r²SCAN on HSE06 geometries predicts that the Li-Al pair (Li_Ga–Al_Ga) in hexagonal GaN (charge 0, spin 1, about C1 symmetry, nucleus: Ga with 4 N at 1.92 to 1.96 Å, 1.96 Å from the atom with the most spin) (remark: the isotropic part lacks core polarization; in a test radical the isotropic part was over 25% off the all-electron value) has a ⁶⁹Ga isotropic hyperfine coupling of -47.4 MHz and a ⁶⁹Ga anisotropic hyperfine parameter b (A∥ = a + 2b) of 1.12 MHz.
r²SCAN+rVV10 gives the band of the Si-H stretch of SiH bonded to three Mo (2 modes per cell) at the reacting site after the step Si2H6 → SiH3* + SiH3* on clean Mo(110) (1.1 nm² surface cell) (remark: such values missed their lab check in r2SCAN+rVV10; the product may have lower forms) an ω_harm (intensity-weighted mean) of 2194 cm⁻¹, an anharmonic vibrational frequency in the Morse approximation of 2112 cm⁻¹ and a harmonic frequency ω of the deuterated analog (D for H) of 1580 cm⁻¹.
LAK on r²SCAN+rVV10 geometries gives hexagonal MoSe2 (2H, P63/mmc) with 6.25% F occupancy of the Se site (2.0×10²¹ F atoms/cm³) (bulk layered, fixed cell of the undoped crystal (r2SCAN+rVV10), periodic neutral dopants, mirror-only m site, SOC excluded) (remark: not checked against measurements; another form is close in energy, and other methods may prefer it) a total spin moment per impurity of 1 μ_B, a magnetic moment of the fluorine atom of 0.04 μ_B and a magnetic moment on the atoms neighboring F of 1.07 μ_B.
r2SCAN meta-GGA gives Sn at the Σ5 (001) twist grain boundary in fcc Rh (one solute atom per 0.72 nm²) (remark: not checked against measurements) a surface segregation energy from a substitutional site in bulk Rh, solute at its most stable site on either fracture surface (negative if bound) of -1.49 eV.
HISS predicts that O interstitial in the interfacial region of Al2O3 on Ga-terminated (001) GaAs (0.5 Å into the GaAs from interface 2, the lower cation-terminated (001) face of GaAs against Al2O3, bonded to 1 As + 1 Ga at charge 0, bonded to 1 Al + 2 Ga at charge -2) (remark: one site in one model; a metastable level in HSE06; its depth differs with its charge; the same calculation in HSE06 missed its lab check) has an energy of the -1/-2 transition level relative to the valence-band edge of GaAs of 0.62 eV.
r²SCAN with HSE06 band edges predicts that Cr on Ce's site in ceria (CeO2) (Fm-3m) (with the pure elements as reservoirs) (remark: not checked against measurements) has an E_form (EF at midgap) of 6.62 eV and a thermodynamically stable charge state at EF = E_VBM + Eg/2 of 2 e.
r²SCAN-D4/SMD//B3LYP-D4 with no outer waters gives the aqueous equilibrium [Sn(H2O)5]²⁺ + C2H8N2 ⇌ [Sn(C2H9N2)(OH)(H2O)3]²⁺ + H2O (ligand, in any protonation state: ethylenediamine) (remark: the same calculation in ωB97M-V/SMD missed its lab check; the method's mean absolute error on like measurements is 10.1 log units) a base-10 logarithm of the binding constant K at 25 °C of 12.7.
r²SCAN ΔSCF on r²SCAN+rVV10 geometries gives a Co atom (in C11H10Co2O5; bonded to 4 C and Co, and to O of the surface) of the adsorbed product of the step CCTBA → CO* + C11H10Co2O5* (CCTBA dissociates at its Co-C bond) on bare α-Al2O3 (0001) substrate (adsorbed at a surface density of 0.73 × 10¹⁴ per cm²) (remark: its lab check passed, but had no case like this; its calibration, in a metal, may not carry over; the product may have lower forms; less sure for a transition metal in a compound) an EB(Co 2p3/2) (adsorbate-free surface E_vac = 0, calibrated to one experimental line) of 785.53 eV.